Computed values

At the TASK level, Be8CoIrAl2 (P-4m2) (at 6 GPa) shows a mean electron effective mass of 0.35 m_e.